Calculated properties

formula & symmetry & functional & remark & effective mass of electrons [m_e] \\
\hline
Cs2SnTeO6 & R3 & TASK & - & 0.67 \\
Ag2 Cu2 S4 Ti1 & #121 & MS-PBEl & doubtful & 1.14 \\
Cu2 K1 Na1 Se1 Te1 & #12 & r2SCAN+D3(BJ) & - & 0.13 \\
VPb2Br6 & C2/m & r2SCAN & doubtful & 0.76 \\
Ca3Se2Te & P-3m1 & r2SCAN & - & 0.39 \\
BaSrMg2SeS3 & Pmm2 & optB88-vdW & - & 0.47 \\
Pt1 S3 Se3 Zr2 & #156 & optB88-vdW & - & 0.60 \\
Bi1 Ca2 La1 O6 & #12 & MGGAC & - & 0.61 \\
Al1 Ni2 Sb1 Zr2 & #122 & r2SCAN & doubtful & 0.65 \\
K2NaAuO & P4/mmm & WC & - & 0.34 \\
CsNCO & R3m & vdW-DF2 & - & 0.61 \\
Cd6HfO8 & Fm-3m & HSE06 & - & 0.22 \\
InBNP & R3m & HSE06 & - & 0.21 \\
Al1 As1 B2 P1 Sb1 & #8 & HISS & doubtful & 0.43 \\
Br2 Cl4 In1 Sr2 Tl1 & #1 & r2SCAN & doubtful & 0.86 \\
Cs5AuO2Te & P4/mmm & r2SCAN & doubtful & 1.04 \\
Cd1 Hg1 Mg1 Se3 & #8 & PBEsol+D3(BJ) & - & 0.06 \\
K2AgIrH6 & P-3m1 & TPSS & - & 0.70 \\
Be3 Cd1 Se2 Te2 & #160 & PBEsol & - & 0.19 \\
Sc2In3GaN6 & C2/m & PBEsol & - & 0.19 \\
Cd2 Mg1 S2 Te1 & #44 & PBEsol & - & 0.14 \\
MgZn4Se4Te & Imm2 & PBEsol & - & 0.11 \\
Al1 K1 O8 Se2 & #12 & r2SCAN & - & 0.60 \\
Hg1 Te6 Zn5 & #156 & TASK & - & 0.14 \\
ZnCd2Al3Bi3Te3 & Cm & HSE06 & - & 0.04 \\
RbNaZnS2 & C2/c & PBEsol+D3(BJ) & - & 0.26 \\
Al3 Ga1 In1 P6 Sc1 & #143 & PBEsol & - & 0.53 \\
Bi2In2S5O & P1 & r2SCAN & - & 0.58 \\
Ge2 N3 P1 & #4 & SCAN+rVV10 & doubtful & 0.61 \\
In2Al5P3As4 & R3m & optB88-vdW & doubtful & 0.11 \\
Br1 I1 Mg4 N2 & #166 & HSE06 & - & 0.20 \\
Mg4 O5 Zn1 & #87 & LDA & - & 0.33 \\